Simulation summary

Crystal, Symmetry, Case, Theory, Resistivity from phonons at 300 K (in the basal plane) [μΩ cm], Resistivity from phonons at 300 K (along c) [μΩ cm], Electron-phonon coupling constant λ, Electrons' mean free path at 300 K [nm]
HfPtAgCu, No. 119, in the HfPtPdCu lattice, DFT-r2SCAN, 21.55, 51.07, 0.253, 9.355